VTi$_{2}$O$_{5}$ (No. 9) | hybrid DFT (HSE06) | E$_{form}$: -3.0 eV/atom